DFT (LDA) predicts that LiNi4Hf (F-43m, No. 216) has an energy of formation of -0.39 eV/atom.
DFT-r2SCAN predicts that HgZnCdMgS4 (I-4, No. 82) has an energy of formation of -0.90 eV/atom.
DFT-r2SCAN gives Rb2MgBr2Cl2 (I4/mmm) an energy of formation of -2.15 eV/atom.
DFT-HSE06 predicts that AlScBr6 (Fm-3m, No. 225) has an energy of formation of -1.38 eV/atom.
DFT (LDA) gives ZrS (P63/mmc) an energy of formation of -1.88 eV/atom.
DFT-r2SCAN predicts that AgNiCuAl (Pmmm) has an energy of formation of -0.13 eV/atom.
DFT-PBEsol predicts that SnGePb4 (Cm, No. 8) has an energy of formation of 0.24 eV/atom.
DFT-r2SCAN gives Zn2Mg2RbAs3 (P-4m2, No. 115) an energy of formation of -0.62 eV/atom.